At the DFT (PBEsol) level, GB diffusion of Si in the Σ5 (310)[001] symmetric tilt GB of fcc Al (remark: the same calculation in r2SCAN missed its lab check) shows a solute segregation energy from the preferred site in bulk aluminum (negative for binding) of -0.20 eV.